clean (110) surface of NiAl, surface Ni atom (bonded to 6 Al and 3 Ni, and to S of the adsorbate; 0.1 Å below the adsorbate-free surface's top heavy atom; one of 2 alike) beside reacted COS (split into CO (on Ni) and S (on Al and Ni)), surface coverage 1.08 nm⁻²
functional: PBEsol ΔSCF on r2SCAN+rVV10 geometries
remark: its lab check passed, but had no case like this; other products may be lower
Ni 2p3/2 binding energy (referenced to the Fermi level, calibrated to one measured line): 852.59 eV
binding energy offset of the nickel 2p3/2 photoemission peak from the substrate's own peak: -0.28 eV

bare NiSi(010), in the setting Pnma, whose b is the shortest axis, surface Ni atom (bonded to 5 Si, and to Al of the adsorbate; 0.1 Å below the adsorbate-free surface's top heavy atom) beside intact adsorbed AlEt3, coverage 0.89 per nm²
functional: r2SCAN ΔSCF on r2SCAN+rVV10 geometries
remark: its lab check passed, but had no case like this; the thin slab distorts; the surface is metastable, as it has a lower form; its calibration, in a metal, may not carry over; at best metastable, as a reacted form is lower
Ni 2p3/2 binding energy (referenced to the Fermi level, calibrated to one measured line): 853.18 eV